Computed values

## BP (boron phosphide), two-dimensional structure
DFT (LDA) results
electron affinity (EA): 4.6 eV